{"compound": "W2Nb", "space_group": "Cmcm", "method": "r²SCAN", "longest distance from Nb to its first shell of neighbours [Å]": 2.816}
{"compound": "Zr2TaNbGe2", "space_group": "Immm", "method": "r²SCAN", "longest distance from Nb to its first shell of neighbours [Å]": 2.797}
{"compound": "NbW4Mo", "space_group": "C2/m", "system": "+1.5% uniaxial strain along [010]", "method": "r²SCAN", "longest distance from Nb to its first shell of neighbours [Å]": 2.792, "mean transverse strain [%]": -0.444}